Within r2SCAN on r2SCAN+rVV10 geometries, reacted CO2 (turned into CH2NO2 (with NH2 from the slab, on Hf)) on aminated (001) surface of monoclinic HfO2 with 3.8 bridging NH2 and 3.8 bridging OH groups per nm² (coverage 0.95 per nm²) (remark: the surface is metastable, as it has a lower form; other products may be lower) is found to have a vacuum-level shift upon adsorption (vs. the adsorbate-free surface) of -0.23 eV.
Within r2SCAN on r2SCAN+rVV10 geometries, intact adsorbed HfF4 on amorphous Si2N2O with surface densities of 1.7 NH2, 3.4 OH and 3.4 NH per nm² (coverage 0.85 per nm²) (remark: one small patch, and a learned potential made the glass; the surface is metastable, as it has a lower form) is found to have a vacuum-level shift upon adsorption (vs. the adsorbate-free surface) of 1.30 eV.
Within r2SCAN on r2SCAN+rVV10 geometries, reacted SF6 (split into F3S (on Ge), F (on Ge) and 2 × F (on Si)) on pristine Si0.5Ge0.5(100) with buckled dimers in a p(2×2) arrangement (coverage 0.82 per nm²) (remark: one random arrangement of the alloy; other products may be lower) is found to have a vacuum-level shift upon adsorption (vs. the adsorbate-free surface) of 0.84 eV.
Reacted SiH2(NEt2)2 (split into C8H21N2Si (on N and Si) and H (on Si)) on bare (0001) β-Si3N4 (coverage 0.67 per nm²) was studied in r2SCAN on r2SCAN+rVV10 geometries (remark: the surface is metastable, as it has a lower form; other products may be lower), where its vacuum-level shift upon adsorption (vs. the adsorbate-free surface) equals -1.51 eV.